Mg2HgC3N6 in C2/m, no. 12 by PBEsol -> Hill shear modulus 25.81 GPa, polycrystalline Young's modulus (Hill) 71.11 GPa, ν (Hill average) 0.378, polycrystalline longitudinal elastic wave velocity v_l 5.502 km s⁻¹, isotropic aggregate V_S 2.440 km s⁻¹
V3Ta5 in P4/mmm, no. 123 by PET-OMat-S (machine-learned potential) -> Hill shear modulus 27.10 GPa, polycrystalline Young's modulus (Hill) 77.34 GPa, single-crystal elastic constant C11 225.5 GPa, single-crystal elastic constant C12 150.1 GPa, single-crystal elastic constant C13 150.1 GPa, single-crystal elastic constant C33 229.5 GPa
ZrGeO4 in C2/m by SevenNet-0+D3(BJ) (machine-learned potential) -> Hill shear modulus 33.48 GPa, polycrystalline Young's modulus (Hill) 92.54 GPa, ν (Hill average) 0.382, polycrystalline longitudinal elastic wave velocity v_l 6.080 km s⁻¹, isotropic aggregate V_S 2.656 km s⁻¹, θ_D from the mean sound velocity 377.0 K
FeAlGe in I4mm, no. 107 by SevenNet-0 (machine-learned potential) -> Hill shear modulus 46.37 GPa, polycrystalline Young's modulus (Hill) 126.5 GPa, energy difference ΔE with respect to the P4/nmm phase 117.3 meV/atom, ν (Hill average) 0.364, polycrystalline longitudinal elastic wave velocity v_l 5.737 km s⁻¹, isotropic aggregate V_S 2.649 km s⁻¹